[r2SCAN meta-GGA] barium holmium oxide BaHo₂O₄ (Pnma, #62): hydrogenic donor binding energy = 45.58 meV, hydrogenic donor radius = 8.8 angstrom, ε_static (point-charge screening) = 17.7
[r2SCAN meta-GGA] Nb₃SiC(150) (Cmcm, #63): E_vac − E_F = 4.03 eV
[r²SCAN+rVV10] Sr3RhZn3 (C2/m): calculated band-gap energy = 0.00 eV
[HSE06 hybrid DFT] Ba₂CN₂I₂ (C2/m, #12): net magnetic moment μ = 0.00 μ_B/atom